[LDA] zirconium palladium silicide ZrPd2Si2 in I4/mmm, #139: DOS within ~0.2 eV of EF = 0.533 states/eV per atom